Simulation summary

compound, space group, experimental value, method, ΔHf [eV/atom]
copper magnesium titanium oxide (Cu2MgTiO4), C2/c, -, r2SCAN, -2.2
Ba5Ge2Te2, Cmce, -, r2SCAN, -1.3
NaCa5Cu6P5Te, Cm, -, r2SCANh, -0.9
KMg7Zn15GaN16, P3m1, -, r2SCANh, -0.3
yttrium scandium antimonide (YScSb), P4/nmm, -, r2SCAN+rVV10, -1.0
sodium tantalum gallium phosphide (Na10TaGaP6), P21/c, -, r2SCAN, -0.6
Zn9Ge8Ta2O30, R3, -, r2SCAN, -1.9
Cs-Zr-In-Ga compound CsZr4In2Ga2, Cmmm, -, r2SCAN, -0.4
magnesium indium sulfide (Mg2In3S6), P1, -, HSE06, -1.0
CsCuHfSe3, P21/m, -, r2SCAN+rVV10, -1.3
cinnabar-type HgSe, -, "HgSe (α, F-43m): formation enthalpy = -58 kJ/mol, or -0.301 eV/atom (298 K, average of high-temperature measurements, third law vapour pressure)", HSE06+D3, -0.3
hexagonal VB2, -, formation enthalpy = -203.76 kJ/mol (298 K), r2SCAN, -0.8
ScZr4N4, I4/m, -, r2SCAN, -1.8
PdSeBr, P42/mmc, -, r2SCAN, -0.4
TlAgMgCdSe4, P-42c, -, r2SCAN, -0.7
ZrTaSi2PS, P4/nmm, -, r2SCAN, -0.9